Calculated properties

YbAmO4 (space group R-3m) by r2SCAN meta-GGA => magnitude of the Yb spin magnetic moment with spin-orbit coupling 0.85 μB, magnitude of the Am spin magnetic moment with spin-orbit coupling 3.93 μB, magnitude of the O spin magnetic moment with spin-orbit coupling 0.17 μB, total spin moment (SOC included) 2.94 μB per formula unit
YRuPdSi2 (space group I-4m2) by r2SCAN meta-GGA => EFG tensor eigenvalue V_zz for Pd 1.31 ×10²¹ V/m², asymmetry parameter η of the Pd EFG tensor 0.00, Pd quadrupolar coupling constant C_Q (absolute value) 20.8 MHz, highest-frequency Pd NQR line 6.25 MHz, EFG tensor eigenvalue V_zz for Si -1.63 ×10²¹ V/m², asymmetry parameter η of the Si EFG tensor 0.09
HgIn2Bi (space group Fm-3m) by r2SCAN+rVV10 => imaginary part of the interband dielectric function at 0.5 eV 101, imaginary part of the interband dielectric function at 0.75 eV 41, imaginary part of the interband dielectric function at 1 eV 17, imaginary part of the interband dielectric function at 1.25 eV 15, imaginary part of the interband dielectric function at 1.5 eV 20, imaginary part of the interband dielectric function at 2 eV 49
CoRh2TeO8 (space group Cmmm) by r2SCAN+U => largest magnetic moment from the spin density integrated over an atomic sphere 2.78 μB